Computed values

| Formula | Space group | Case | Theory | Remark | Result |
|---|---|---|---|---|---|
| atomistic model 2 of SiO2 on the (001) surface of silicon | - | Si atom (bonded to 1 H at 1.71 Å and 4 Si at 2.33 to 2.51 Å; bonded to the added H; 8.1 Å into the Si from the interface) at interstitial H (charge -1; 9.1 Å into the Si from the interface) in a stack | r2SCAN ΔSCF on HSE06 geometries | atoms' shifts narrowly missed their lab check; one small model of the interface; the frozen core made Si's shifts 12% too large in test molecules | ΔBE(Si 2p) vs. the interior mean of defect-free Si -0.47 eV |
| 4H-silicon carbide | P6_3mc | chlorine at the carbon position next to oxygen in an interstitial position, 4H polytype, charge +1, on the C site with 4 Si at 1.89 Å, atom: Si with 3 C at 1.84 Å and 1 Cl at 2.10 Å, 2.1 Å from the defect | PBEsol ΔSCF on r2SCAN geometries | such values missed their lab check; the frozen core may make Si's shifts 10 to 20% too large | Si 2p core-level shift relative to the same site in the perfect crystal 1.23 eV; ΔE_B(Si 2p) relative to the perfect-crystal Si site average 1.21 eV |